Computed values

With HISS+SOC, we obtain for IrNi4RuSi6 (Pmm2, no. 25) a computed band gap of 0.00 eV. Calculations on AgCNS (C2/c, no. 15) ((100) in-plane biaxial strain of -1.5%, no out-of-plane cell relaxation) with DFT (PBEsol) yield an energy relative to the unstrained cell of 1.634 meV/atom and a mean in-plane stress, positive in tension of -0.862 GPa. With DFT (r2SCAN), we obtain for C4HfNb2W (R3m, no. 160) a computed band gap of 0.00 eV. With PET-MAD-S 1.6 (machine-learned potential), we obtain for Cd3BeS3Se (P4/mmm) a volume of 19.4 Å³ per atom.